{"formula": "In8P3As2Sb3", "sg": "Pm", "case": "+3% (100) biaxial strain", "xc": "SevenNet-0 (machine-learned potential)", "strain energy Es [meV per atom]": 10.28, "avg. in-plane stress (+ = tension) [GPa]": 1.768}
{"formula": "Rb2Sn2O5", "sg": "P4/mmm", "case": "uniaxial [100] strain of +2.4%, laterally clamped", "xc": "SevenNet-0 (machine-learned potential)", "strain energy Es [meV per atom]": 4.350, "uniaxial stress σ (positive in tension) [GPa]": 3.407}
{"formula": "ordered Cd0.5Zn0.5Te", "sg": "P3m1", "case": "uniaxial [11-20] strain of +1.5%, laterally clamped", "xc": "PET-MAD-S 1.6 (machine-learned potential)", "strain energy Es [meV per atom]": 1.267, "uniaxial stress σ (positive in tension) [GPa]": 0.874}
{"formula": "Au3Cu4", "sg": "Imm2", "case": "-1% (001) biaxial strain", "xc": "PET-OMAD-S (machine-learned potential)", "strain energy Es [meV per atom]": 1.028, "avg. in-plane stress (+ = tension) [GPa]": -1.175}
{"formula": "Ge4STe3", "sg": "Pm", "case": "+2.25% biaxial strain in the (001) plane", "xc": "rev-vdW-DF2", "strain energy Es [meV per atom]": 7.881, "avg. in-plane stress (+ = tension) [GPa]": 1.980}
{"formula": "Sb2SeTe2", "case": "sheet, +1.6% biaxial strain in its plane", "xc": "PBEsol", "strain energy Es [meV per atom]": 3.663, "mean in-plane stress (σxx + σyy)/2 (negative in compression) [N/m]": 1.240}
{"formula": "SnWO5", "sg": "Cm", "case": "+0.75% biaxial strain in the (001) plane", "xc": "r2SCAN", "strain energy Es [meV per atom]": 0.930, "avg. in-plane stress (+ = tension) [GPa]": 1.742}
{"formula": "Cd3TeS2", "sg": "Cmc2_1", "case": "+3.6% axial strain in the [100] direction", "xc": "PET-OMAD-S (machine-learned potential)", "strain energy Es [meV per atom]": 4.804, "uniaxial stress σ (positive in tension) [GPa]": 1.574}
{"formula": "HfZr2O6", "sg": "C2", "case": "-2% axial strain in the [001] direction", "xc": "PBE", "strain energy Es [meV per atom]": 1.105, "uniaxial stress σ (positive in tension) [GPa]": -0.659}
{"formula": "stannous oxide (SnO)", "case": "2D sheet, in-plane uniaxial ε = +1.5%, ⊥ shortest lattice translation", "xc": "PBE", "strain energy Es [meV per atom]": -0.048, "uniaxial membrane stress (negative in compression) [N/m]": -0.037}
{"formula": "In4Ga2P3As3", "sg": "Cm", "case": "-1% uniaxial strain along [001]", "xc": "PET-OMat-S (machine-learned potential)", "strain energy Es [meV per atom]": 0.419, "uniaxial stress σ (positive in tension) [GPa]": -0.530}
{"formula": "ordered CdSe0.375Te0.625", "sg": "Pm", "case": "-1.2% axial strain in the [010] direction", "xc": "LDA", "strain energy Es [meV per atom]": 0.691, "uniaxial stress σ (positive in tension) [GPa]": -0.541}
{"formula": "2H-tungsten diselenide", "sg": "P6_3/mmc", "case": "-0.8% (0001) biaxial strain", "xc": "LDA", "strain energy Es [meV per atom]": 2.156, "avg. in-plane stress (+ = tension) [GPa]": -2.044}
{"formula": "HgCdSTe", "sg": "P3m1", "case": "uniaxial [11-20] strain of +1.5%, laterally clamped", "xc": "PBEsol", "strain energy Es [meV per atom]": 1.166, "uniaxial stress σ (positive in tension) [GPa]": 0.988}
{"formula": "Hg2ZnTe3", "sg": "Imm2", "case": "-2.25% uniaxial strain along [100], other dimensions held", "xc": "PBE", "strain energy Es [meV per atom]": 3.453, "uniaxial stress σ (positive in tension) [GPa]": -1.417}
{"formula": "ThSbTe", "sg": "P4/nmm", "case": "-2% (100) biaxial strain", "xc": "r2SCAN", "strain energy Es [meV per atom]": 8.732, "avg. in-plane stress (+ = tension) [GPa]": -2.305}